Na2MgSi5O12 (P2/c), holes
functional: r2SCAN with spin–orbit coupling
remark: The holes are so heavy that they may hop rather than move in bands, which the calculation assumes
Seebeck coefficient at 900 K (doping 1e+18 per cm³): 861 μV/K
Seebeck coefficient at 900 K (doping 1e+19 per cm³): 663 μV/K
Seebeck coefficient at 900 K (doping 1e+20 per cm³): 465 μV/K
Seebeck coefficient at 900 K (doping 1e+21 per cm³): 266 μV/K

UNa2O4 (Pbam, no. 55), CB electrons
functional: HSE06 with spin–orbit coupling
remark: The electrons are so heavy that they may hop rather than move in bands, which the calculation assumes
Seebeck coefficient at 900 K (doping 1e+18 per cm³): -861 μV/K
Seebeck coefficient at 900 K (doping 1e+19 per cm³): -662 μV/K
Seebeck coefficient at 900 K (doping 1e+20 per cm³): -464 μV/K
Seebeck coefficient at 900 K (doping 1e+21 per cm³): -262 μV/K

Cs2GeSe4 (C2/m, no. 12), CB electrons
functional: HSE06 with spin–orbit coupling
Seebeck coefficient at 900 K (doping 1e+18 per cm³): -676 μV/K
Seebeck coefficient at 900 K (doping 1e+19 per cm³): -478 μV/K
Seebeck coefficient at 900 K (doping 1e+20 per cm³): -280 μV/K
Seebeck coefficient at 900 K (doping 1e+21 per cm³): -88 μV/K

calcite-type GaBO3 (R-3c, no. 167), CB electrons
functional: r2SCAN with spin–orbit coupling
Seebeck coefficient at 900 K (doping 1e+18 per cm³): -585 μV/K
Seebeck coefficient at 900 K (doping 1e+19 per cm³): -387 μV/K
Seebeck coefficient at 900 K (doping 1e+20 per cm³): -199 μV/K
Seebeck coefficient at 900 K (doping 1e+21 per cm³): -62 μV/K

Bi2S3 (C2/m), electrons
functional: r2SCAN with spin–orbit coupling
remark: The undoped crystal's own electrons and holes change the coefficient by 10 μV/K or more up to 10¹⁸ per cm³ at 600 K and up to 10¹⁹ at 900 K, and the second set's often at heavier doping and lower temperature too. Those values hang on the gap, and on giving electrons and holes the same relaxation time. r2SCAN usually makes a gap too narrow. HSE06 gives these bands a gap of 0.62 eV
Seebeck coefficient at 900 K (doping 1e+18 per cm³): -168 μV/K
Seebeck coefficient at 900 K (doping 1e+19 per cm³): -237 μV/K
Seebeck coefficient at 900 K (doping 1e+20 per cm³): -145 μV/K

C4H14O6P2Sn (P2_1/c, no. 14), holes in the valence band
functional: HSE06 with spin–orbit coupling
remark: The holes are so heavy that they may hop rather than move in bands, which the calculation assumes
Seebeck coefficient at 900 K (doping 1e+18 per cm³): 775 μV/K
Seebeck coefficient at 900 K (doping 1e+19 per cm³): 576 μV/K
Seebeck coefficient at 900 K (doping 1e+20 per cm³): 377 μV/K
Seebeck coefficient at 900 K (doping 1e+21 per cm³): 174 μV/K

tetragonal YNbO4 (I41/a), holes
functional: r2SCAN with spin–orbit coupling
Seebeck coefficient at 900 K (doping 1e+18 per cm³): 846 μV/K
Seebeck coefficient at 900 K (doping 1e+19 per cm³): 648 μV/K
Seebeck coefficient at 900 K (doping 1e+20 per cm³): 449 μV/K
Seebeck coefficient at 900 K (doping 1e+21 per cm³): 251 μV/K

BiYO3 (Pnma, no. 62), CB electrons
functional: HSE06 with spin–orbit coupling
Seebeck coefficient at 900 K (doping 1e+18 per cm³): -778 μV/K
Seebeck coefficient at 900 K (doping 1e+19 per cm³): -580 μV/K
Seebeck coefficient at 900 K (doping 1e+20 per cm³): -382 μV/K
Seebeck coefficient at 900 K (doping 1e+21 per cm³): -184 μV/K

rhombohedral NaAsF6 (R-3, no. 148), CB electrons
functional: r2SCAN with spin–orbit coupling
Seebeck coefficient at 900 K (doping 1e+18 per cm³): -632 μV/K
Seebeck coefficient at 900 K (doping 1e+19 per cm³): -434 μV/K
Seebeck coefficient at 900 K (doping 1e+20 per cm³): -242 μV/K
Seebeck coefficient at 900 K (doping 1e+21 per cm³): -85 μV/K

CoMoB (Pnma, no. 62), holes in the valence band
functional: r2SCAN with spin–orbit coupling
remark: The undoped crystal's own electrons and holes change the coefficient by 10 μV/K or more up to 10²¹ per cm³ at 300 K, up to 10²¹ at 600 K and up to 10²¹ at 900 K, and the second set's often at heavier doping and lower temperature too. Those values hang on the overlap, and on giving electrons and holes the same relaxation time. r2SCAN can close a real gap. HSE06 gives these bands no gap
Seebeck coefficient at 900 K (doping 1e+18 per cm³): 4 μV/K
Seebeck coefficient at 900 K (doping 1e+19 per cm³): 4 μV/K
Seebeck coefficient at 900 K (doping 1e+20 per cm³): 5 μV/K
Seebeck coefficient at 900 K (doping 1e+21 per cm³): 15 μV/K

Ba2GeSe2S2 (P2_1/m, no. 11), CB electrons
functional: HSE06 with spin–orbit coupling
Seebeck coefficient at 900 K (doping 1e+18 per cm³): -630 μV/K
Seebeck coefficient at 900 K (doping 1e+19 per cm³): -433 μV/K
Seebeck coefficient at 900 K (doping 1e+20 per cm³): -245 μV/K
Seebeck coefficient at 900 K (doping 1e+21 per cm³): -97 μV/K

BaCaAs2 (P-6m2), holes
functional: r2SCAN with spin–orbit coupling
remark: The undoped crystal's own electrons and holes change the coefficient by 10 μV/K or more up to 10¹⁸ per cm³ at 300 K, up to 10¹⁹ at 600 K and up to 10²⁰ at 900 K, and the second set's often at heavier doping and lower temperature too. Those values, of which some even have their sign reversed, hang on the gap, and on giving electrons and holes the same relaxation time. r2SCAN usually makes a gap too narrow. HSE06 gives these bands a gap of 0.44 eV
Seebeck coefficient at 900 K (doping 1e+18 per cm³): -125 μV/K
Seebeck coefficient at 900 K (doping 1e+19 per cm³): -92 μV/K
Seebeck coefficient at 900 K (doping 1e+20 per cm³): 158 μV/K
Seebeck coefficient at 900 K (doping 1e+21 per cm³): 126 μV/K